## In₂GaAlAs₄ in No. 6
LDA results
remark: doubtful: it includes the strain energy of another functional's geometry
ΔE_mix vs. Amm2 In₃AlAs₄ and Amm2 Ga₃AlAs₄: 14.60 meV per atom